First-principles data

HSE gives trigonal TiYSbO6 in P312 an ion-clamped dielectric constant of 4.01, an index of refraction (n) of 2.00, a birefringence magnitude of 0.192, a normal-incidence reflectivity from ε∞ of 0.112 and an electronic dipole polarizability of 13.5 Å³ per formula unit.